Computed values

- BaPtCuGe₂ in I-4m2, tetragonal: hybrid DFT (HSE06) lowest optical phonon at the zone centre (negative if imaginary) -40.19 cm⁻¹
- NbSiAs in P4/nmm, on the lattice of NbSiSb: DFT (PBEsol) lowest optical phonon at the zone centre (negative if imaginary) 88.90 cm⁻¹
- PbGe₃ in R-3m, rhombohedral, using the SnGe₃ cell parameters: DFT (PBEsol) lowest optical phonon at the zone centre (negative if imaginary) 20.12 cm⁻¹
- Ga₄Al₃P₇ in R3m, rhombohedral: PET-OMAD-S (machine-learned potential) lowest optical phonon at the zone centre (negative if imaginary) 44.43 cm⁻¹, mean lattice thermal conductivity at 300 K 42.01 W/(m K), lattice thermal conductivity across the c axis at 300 K 48.51 W/(m K), lattice thermal conductivity along the c axis at 300 K 29.00 W/(m K), mean lattice thermal conductivity at 300 K with a single isotope of each element 43.61 W/(m K)